Simulation summary

* clean Ir(111) single-crystal surface, ordered monolayer of the thiol C11H24OS (R-SH → RS* + ½ H2, R = 11-hydroxyundecyl), 5.24 molecules per nm², 1 per cell: rev-vdW-DF2 (remark: this kind of calculation missed its lab check; such changes were mostly too negative) change in work function on coating -2.11 eV
* bare Pt(111), ordered monolayer of the carboxylic acid C7H6O2 (R-COOH → RCOO* + ½ H2, R = phenyl), 4.28 molecules per nm², 2 per cell: BEEF-vdW on rev-vdW-DF2 geometries (remark: this kind of calculation missed its lab check; such changes were mostly too negative) change in work function on coating -2.07 eV
* bare Ni(111), ordered monolayer of the carboxylic acid C12H24O3 (R-COOH → RCOO* + ½ H2, R = 11-hydroxyundecyl), 4.81 molecules per nm², 1 per cell: r2SCAN+rVV10 on rev-vdW-DF2 geometries (remark: this kind of calculation missed its lab check; such changes were mostly too negative) change in work function on coating -2.11 eV
* clean Al(111) single-crystal surface, ordered monolayer of the alcohol C12H26O (R-OH → RO* + ½ H2, R = dodecyl), 4.84 molecules per nm², 1 per cell: rev-vdW-DF2 (remark: this kind of calculation missed its lab check; such changes were mostly too negative; a thicker slab binds a little more weakly) change in work function on coating -2.23 eV
* clean RuAl(110), ordered monolayer of the phosphonic acid C6H6F9O3P (R-PO(OH)2 → RPO3H* + ½ H2, R = 1H,1H,2H,2H-perfluorohexyl), 2.66 molecules per nm², 1 per cell: r2SCAN+rVV10 on rev-vdW-DF2 geometries (remark: this kind of calculation missed its lab check; r2SCAN+rVV10's magnetism here may be an artefact; such changes were mostly too negative) change in work function on coating -0.11 eV
* clean AlN(10-10), ordered monolayer of the phosphonic acid C11H25O3P (R-PO(OH)2 → RPO3H* + H*, R = undecyl, H* on a surface anion), 3.24 molecules per nm², 1 per cell: optB88-vdW on rev-vdW-DF2 geometries (remark: this kind of calculation missed its lab check; such changes were mostly too negative; protons moved, so the layer isn't quite the equation's product) change in work function on coating (the step in the vacuum level, with no band bending) 0.71 eV
* clean (001) surface of monoclinic HfO2, ordered monolayer of the thiol C6H5F9S (R-SH → RS* + H*, R = 1H,1H,2H,2H-perfluorohexyl, H* on a surface anion), 1.9 molecules per nm², 1 per cell: rev-vdW-DF2 (remark: this kind of calculation missed its lab check; such changes were mostly too negative; the surface may rebuild to a lower form; includes a rearrangement of the surface) change in work function on coating (the step in the vacuum level, with no band bending) -0.15 eV
* bare θ-TaN(0001), ending in Ta, ordered monolayer of the carboxylic acid C19H38O2 (R-COOH → RCOO* + ½ H2, R = octadecyl), 3.84 molecules per nm², 2 per cell: rev-vdW-DF2 (remark: this kind of calculation missed its lab check; such changes were mostly too negative; a carboxylate has bent over, and binds through its carbon too; a packing with broken molecules is lower, so the layer may not last) change in work function on coating -2.34 eV
* bare Ag(111), ordered monolayer of the carboxylic acid C7H5F9O2 (R-COOH → RCOO* + ½ H2, R = 1H,1H,2H,2H-perfluorohexyl), 3.47 molecules per nm², 1 per cell: r2SCAN+rVV10 on rev-vdW-DF2 geometries (remark: this kind of calculation missed its lab check; such changes were mostly too negative) change in work function on coating 1.47 eV
* bare wurtzite ZnO(10-10), ordered monolayer of the thiol C11H25NS (R-SH → RS* + H*, R = 11-aminoundecyl, H* on a surface anion), 4.47 molecules per nm², 3 per cell: r2SCAN+rVV10 on rev-vdW-DF2 geometries (remark: this kind of calculation missed its lab check; such changes were mostly too negative) change in work function on coating (the step in the vacuum level, with no band bending) -1.66 eV
* clean Co(0001) single-crystal surface, ordered monolayer of the carboxylic acid C7HF5O2 (R-COOH → RCOO* + ½ H2, R = pentafluorophenyl), 3.81 molecules per nm², 2 per cell: BEEF-vdW on rev-vdW-DF2 geometries (remark: this kind of calculation missed its lab check; such changes were mostly too negative) change in work function on coating 0.35 eV
* clean Ta(110) single-crystal surface, ordered monolayer of the thiol C11H24S (R-SH → RS* + ½ H2, R = undecyl), 4.35 molecules per nm², 1 per cell: BEEF-vdW on rev-vdW-DF2 geometries (remark: this kind of calculation missed its lab check; such changes were mostly too negative) change in work function on coating -2.27 eV
* adsorbate-free β-phase Ga2O3(010), ordered monolayer of the alcohol C12H26O (R-OH → RO* + H*, R = dodecyl, H* on a surface anion), 4.37 molecules per nm², 3 per cell: optB88-vdW on rev-vdW-DF2 geometries (remark: this kind of calculation missed its lab check; such changes were mostly too negative) change in work function on coating (the step in the vacuum level, with no band bending) -1.81 eV
* hydroxylated monoclinic ZrO2(-111), with 4.5 bridging OH per nm², ordered monolayer of the silanetriol C18H40O3Si (O-H* + R-Si(OH)3 → O-Si(OH)2R* + H2O, R = octadecyl), 2.25 molecules per nm², 1 per cell: rev-vdW-DF2 (remark: this kind of calculation missed its lab check; such changes were mostly too negative; the silanes aren't cross-linked; protons moved, so the layer isn't quite the equation's product; includes a rearrangement of the surface) change in work function on coating (the step in the vacuum level, with no band bending) -0.65 eV
* bare rutile SnO2(110), ordered monolayer of the thiol C11H22S (R-SH → RS* + H*, R = undec-10-enyl, H* on a surface anion), 4.66 molecules per nm², 2 per cell: r2SCAN+rVV10 on rev-vdW-DF2 geometries (remark: this kind of calculation missed its lab check; sensitive to the slab's thickness; such changes were mostly too negative; may be far off, as the layer closes the slab's gap) change in work function on coating (the step in the vacuum level, with no band bending) -2.02 eV
* clean GaN(10-10), ordered monolayer of the thiol C6HF5S (R-SH → RS* + H*, R = pentafluorophenyl, H* on a surface anion), 2.43 molecules per nm², 2 per cell: rev-vdW-DF2 (remark: this kind of calculation missed its lab check; such changes were mostly too negative) change in work function on coating (the step in the vacuum level, with no band bending) 0.40 eV
* bare Rh(111), ordered monolayer of the thiol C11H22S (R-SH → RS* + ½ H2, R = undec-10-enyl), 5.36 molecules per nm², 1 per cell: rev-vdW-DF2 (remark: this kind of calculation missed its lab check; such changes were mostly too negative) change in work function on coating -1.61 eV
* clean MgO(100), ordered monolayer of the alcohol C4H10O (R-OH → RO* + H*, R = butyl, H* on a surface anion), 4.55 molecules per nm², 2 per cell: BEEF-vdW on rev-vdW-DF2 geometries (remark: this kind of calculation missed its lab check; such changes were mostly too negative; protons moved, so the layer isn't quite the equation's product) change in work function on coating (the step in the vacuum level, with no band bending) 0.11 eV
* H-passivated diamond(111) surface, with every outermost C atom capped by one H, ordered monolayer of the alkyne C10H18 (C-H* + R-C≡CH → C-CH=CHR*, R = octyl), 4.56 molecules per nm², 1 per cell: BEEF-vdW on rev-vdW-DF2 geometries (remark: this kind of calculation missed its lab check; such changes were mostly too negative) change in work function on coating (the step in the vacuum level, with no band bending) -0.47 eV
* bare tetragonal SrTiO3(001), SrO-ended, ordered monolayer of the phosphonic acid C18H39O3P (R-PO(OH)2 → RPO3H* + H*, R = octadecyl, H* on a surface anion), 3.3 molecules per nm², 1 per cell: BEEF-vdW on rev-vdW-DF2 geometries (remark: this kind of calculation missed its lab check; such changes were mostly too negative; protons moved, so the layer isn't quite the equation's product; includes a rearrangement of the surface) change in work function on coating (the step in the vacuum level, with no band bending) 1.69 eV
* bare TiO2(110) in the rutile structure, ordered monolayer of the carboxylic acid C12H24O3 (R-COOH → RCOO* + H*, R = 11-hydroxyundecyl, H* on a surface anion), 5.23 molecules per nm², 2 per cell: rev-vdW-DF2 (remark: this kind of calculation missed its lab check; sensitive to the slab's thickness; such changes were mostly too negative; not every molecule is bonded to the surface; protons moved, so the layer isn't quite the equation's product) change in work function on coating (the step in the vacuum level, with no band bending) -2.52 eV
* clean Cu(111) single-crystal surface, ordered monolayer of the phosphonic acid C10H6F17O3P (R-PO(OH)2 → RPO3H* + ½ H2, R = 1H,1H,2H,2H-perfluorodecyl), 2.6 molecules per nm², 1 per cell: rev-vdW-DF2 (remark: this kind of calculation missed its lab check; such changes were mostly too negative) change in work function on coating -0.18 eV
* clean W(110) single-crystal surface, ordered monolayer of the carboxylic acid C12H22O2 (R-COOH → RCOO* + ½ H2, R = undec-10-enyl), 4.04 molecules per nm², 2 per cell: rev-vdW-DF2 (remark: this kind of calculation missed its lab check; such changes were mostly too negative; a carboxylate has bent over, and binds through its carbon too) change in work function on coating -1.32 eV